Within HSE, InB2P2As [P3m1] (remark: doubtful) is found to have a calculated smallest direct gap of 0.784 eV.